Computed values

Se in C2/m, at 8 GPa
functional: HSE06+D3(BJ)
remark: doubtful
enthalpy difference with respect to the R-3m structure: 7.510 meV per atom